Crystal; Space group; System; Functional; Remark; Result; expt.
rhombohedral LaH2Cl; R-3m; atomically thin sheet, 3L; TASK; -; hole mass (harmonic mean over directions) 0.354 m_e; -
monoclinic MgZnGa4Se6Te2; C2; -; r²SCAN; -; "hole mass (harmonic mean over directions) 0.373 m_e; energy of mixing from MgGa2Se3Te and ZnGa2Se3Te in the C2 structure 17.78 meV/atom"; -
RbK5P2; P3m1; -; r²SCAN; doubtful; hole mass (harmonic mean over directions) 1.787 m_e; -
orthorhombic Ge4SSe3; Cmc2_1; atomically thin sheet, 2L; r2SCAN+rVV10; doubtful; hole mass (harmonic mean over directions) 1.051 m_e; -
Al2Se5; C2/m; -; LDA; -; hole mass (harmonic mean over directions) 0.782 m_e; -
orthorhombic mercury selenide; Pnma; -; r2SCAN+D3(BJ); -; hole mass (harmonic mean over directions) 0.174 m_e; HgSe (zinc blende, F-43m): hole mass = 0.78 m_e
cubic magnesium zinc scandium selenide MgZnSc4Se8; F-43m; -; mBJ; -; hole mass (harmonic mean over directions) 0.505 m_e; -
monoclinic USb2O6; C2/m; -; LDA; -; hole mass (harmonic mean over directions) 0.954 m_e; -
monoclinic Bi3SbSe4Cl4; Cm; -; LDA; -; "hole mass (harmonic mean over directions) 0.610 m_e; energy of mixing from SbSeCl and BiSeCl in the P21/m structure -0.523 meV/atom"; -
Cd2Zn3S2Se3; R3m; -; r²SCAN; -; hole mass (harmonic mean over directions) 0.408 m_e; -
monoclinic cesium potassium indium fluoride Cs2KInF4; Cm; -; GGA-PBEsol; -; "hole mass (harmonic mean over directions) 2.273 m_e; shear modulus (Hill average) 6.36 GPa; Young's modulus (Hill average) 17.11 GPa; highest zone-centre vibration of the computed cell 287.7 cm⁻¹; energy of mixing from Cs3InF4 and K3InF4 in the R3m structure 22.24 meV/atom; Poisson's ratio (Hill average) 0.345"; -
BaSr2TeS2; Cc; -; HSE12s; -; "hole mass (harmonic mean over directions) 0.538 m_e; shear modulus (Hill average) 25.58 GPa; Young's modulus (Hill average) 63.67 GPa; highest zone-centre vibration of the computed cell 234.8 cm⁻¹; energy of mixing from BaSr2S3 and BaSr2Te3 in the C2/c structure 49.47 meV/atom; Poisson's ratio (Hill average) 0.245"; -
trigonal InGeTe3; P-31m; -; r2SCAN+D3(BJ)-ATM; doubtful; hole mass (harmonic mean over directions) 0.300 m_e; -
rhombohedral ZnInAsSe; R3m; -; r2SCAN-L; -; hole mass (harmonic mean over directions) 0.113 m_e; -
rhombohedral In2S2Se; R-3m; -; LDA; -; hole mass (harmonic mean over directions) 0.845 m_e; -
monoclinic CsAuClF2; C2/m; -; WC; doubtful; hole mass (harmonic mean over directions) 3.376 m_e; -